{"formula": "hafnium(IV) oxide", "sg": "Pca21, orthorhombic", "case": "titanium–vacancy defect pair (Ti_Hf–V_O), charge -1, spin 1/2, on the O site with 4 Hf at a mean 2.18 Å, about C1 symmetry, nucleus: O with 1 Ti at 2.09 Å and 3 Hf at 2.15 to 2.27 Å, 2.09 Å from the atom with the most spin", "xc": "hybrid DFT (HSE06)", "remark": "the electron may be partly the host's own", "¹⁷O HFC principal value A_ii (lowest in magnitude) [MHz]": -0.19, "oxygen-17 hyperfine interaction tensor eigenvalue with the middle absolute value [MHz]": 3.84, "oxygen-17 hyperfine interaction tensor eigenvalue farthest from zero [MHz]": 5.32, "A_iso^core(¹⁷O) [MHz]": -0.34}
{"formula": "monoclinic ZrO2", "sg": "P21/c", "case": "Al on Zr's site next to Ge on Zr's site, charge 0, spin 1/2, about C1 symmetry, nucleus: O with 1 Al at 1.88 Å and 2 Zr at 2.02 to 2.15 Å, 2.61 Å from the atom with the most spin", "xc": "hybrid DFT (HSE06)", "remark": "a lower, rearranged state exists", "¹⁷O HFC principal value A_ii (lowest in magnitude) [MHz]": 0.88, "oxygen-17 hyperfine interaction tensor eigenvalue with the middle absolute value [MHz]": 0.92, "oxygen-17 hyperfine interaction tensor eigenvalue farthest from zero [MHz]": -9.49, "A_iso^core(¹⁷O) [MHz]": 2.57}
{"formula": "α-Al2O3", "sg": "R-3c", "case": "C on Al's site next to Zn on Al's site, charge +1, spin 1/2, about C1 symmetry, nucleus: O with 3 Al at 1.77 to 1.87 Å, 2.58 Å from the atom with the most spin", "xc": "hybrid DFT (HSE06)", "¹⁷O HFC principal value A_ii (lowest in magnitude) [MHz]": -2.82, "oxygen-17 hyperfine interaction tensor eigenvalue with the middle absolute value [MHz]": -2.88, "oxygen-17 hyperfine interaction tensor eigenvalue farthest from zero [MHz]": -24.0, "A_iso^core(¹⁷O) [MHz]": 5.46}